Crystal; System; Theory; Average DOS within approximately ±0.4 eV of the Fermi level [states/eV per atom]
α-calcium digermanide; In_{Ge} defect (site 2 of 2), 1 in every 16 substituted; PBEsol; 0.122